{"compound": "Co6TiSi6", "space_group": "P-31m, trigonal", "method": "r²SCAN", "density of electronic states g(E) within roughly 0.4 eV on either side of the Fermi level [states/eV per atom]": 0.499, "DOS spin polarization near EF [%]": -4.04, "maximum site-projected spin moment [μ_B]": 0.554}
{"compound": "Hg4PdZr3", "space_group": "I4/mmm, tetragonal", "method": "rSCAN", "density of electronic states g(E) within roughly 0.4 eV on either side of the Fermi level [states/eV per atom]": 0.876}
{"compound": "In2AuNi2", "space_group": "P4/mbm, tetragonal", "method": "r2SCAN+rVV10", "density of electronic states g(E) within roughly 0.4 eV on either side of the Fermi level [states/eV per atom]": 0.483}
{"compound": "Ga4N3As", "space_group": "Pmn2_1, orthorhombic", "system": "neutral Ga monovacancy (site 2 of 4), supercell size: 32 atoms", "method": "GGA-PBEsol", "density of electronic states g(E) within roughly 0.4 eV on either side of the Fermi level [states/eV per atom]": 0.235}
{"compound": "Ga2Fe6B", "space_group": "P-62m, hexagonal", "method": "HSE", "density of electronic states g(E) within roughly 0.4 eV on either side of the Fermi level [states/eV per atom]": 0.262, "DOS spin polarization near EF [%]": -37.62, "maximum site-projected spin moment [μ_B]": 2.988}
{"compound": "NbCs2ClI5", "space_group": "I4mm, tetragonal", "method": "HISS", "density of electronic states g(E) within roughly 0.4 eV on either side of the Fermi level [states/eV per atom]": 0.286}
{"compound": "2H-NbS2", "system": "Br-for-S substitution, 25% Br doping", "method": "vdW-DF-cx", "density of electronic states g(E) within roughly 0.4 eV on either side of the Fermi level [states/eV per atom]": 0.448}
{"compound": "Rh2MgSi", "space_group": "Cmcm, orthorhombic", "system": "neutral Mg monovacancy, supercell size: 24 atoms", "method": "HSE", "density of electronic states g(E) within roughly 0.4 eV on either side of the Fermi level [states/eV per atom]": 0.371}
{"compound": "Th3P4-type La3Se4", "system": "Br-for-Se substitution, site fraction 1/16", "method": "HSE", "density of electronic states g(E) within roughly 0.4 eV on either side of the Fermi level [states/eV per atom]": 0.515}
{"compound": "Y3AsTe2", "space_group": "P-3m1, trigonal", "system": "Sc-for-Y substitution (next to 3 As and 3 Te), site fraction 1/12", "method": "HSE", "density of electronic states g(E) within roughly 0.4 eV on either side of the Fermi level [states/eV per atom]": 0.427}
{"compound": "Al4Pd3Ca2Ge", "space_group": "P-4m2, tetragonal", "system": "Si-for-Al substitution (site 3 of 3), 12.5% Si doping", "method": "GGA-PBEsol", "density of electronic states g(E) within roughly 0.4 eV on either side of the Fermi level [states/eV per atom]": 0.442}
{"compound": "Bi3TlCs4", "space_group": "Pmm2, orthorhombic", "system": "neutral Bi monovacancy (site 2 of 3), supercell size: 32 atoms", "method": "HSE", "density of electronic states g(E) within roughly 0.4 eV on either side of the Fermi level [states/eV per atom]": 0.409}
{"compound": "Hf4TiC2N3", "space_group": "Immm", "system": "S substituting for C, 1 in 6", "method": "GGA-PBEsol", "density of electronic states g(E) within roughly 0.4 eV on either side of the Fermi level [states/eV per atom]": 0.326}
{"compound": "Mn4NbTi3", "space_group": "Pmmm, orthorhombic", "system": "Cd-for-Mn substitution (next to 4 Nb and 4 Ti), 6.25% Cd doping", "method": "GGA-PBEsol", "remark": "doubtful: the average over energy may be far from the value at the Fermi level itself, and can even change the other way", "density of electronic states g(E) within roughly 0.4 eV on either side of the Fermi level [states/eV per atom]": 0.953}
{"compound": "W3TaS5Se3", "space_group": "P1, triclinic", "system": "As-for-Se substitution (site 3 of 3), site fraction 1/6", "method": "rev-vdW-DF2", "density of electronic states g(E) within roughly 0.4 eV on either side of the Fermi level [states/eV per atom]": 0.411}
{"compound": "6R-TaS2", "space_group": "R3m, rhombohedral", "method": "BEEF-vdW", "density of electronic states g(E) within roughly 0.4 eV on either side of the Fermi level [states/eV per atom]": 0.533}